Within HSE06 (VASP, on relaxed structures), O migration along Si⁴⁺–O–Si⁴⁺ in a-SiO2 (model A, across 2, ∠Si–O–Si = 123°) is found to have a diffusion barrier of 1.05 eV. Within r2SCAN (CP2K, on a learned potential's structure, basis: DZVP), -0.1%-strained Si(110)/SiO2 interface model A with C migrating across site 12 on the Si³⁺–O–Si⁴⁺ path (θ(Si–O–Si) = 141°) is found to have a diffusion barrier of 0.66 eV. Within r2SCAN (VASP, relaxed, force limit: 0.015, mesh: 3), O-to-O hopping of sodium across Si⁴⁺ in glassy SiO2 (model A, around site 40, ∠SiOSi = 128° and 128°) is found to have a diffusion barrier of 0.83 eV. S hopping along Sn(for Si¹⁺)-Se(for O)-Ge(for Si⁴⁺) at a Si(111)/SiO2 interface, model C (across 20: Si-O-Si 135°) was studied in HSE06 (CP2K, on relaxed structures), where its diffusion barrier equals 1.05 eV.